Simulation summary

- zinc-blende Si0.5Sn0.5, (110)-oriented surface, d_slab = 10.6 Å, hydrogen termination: HSE06@PBE ionisation energy 4.80 eV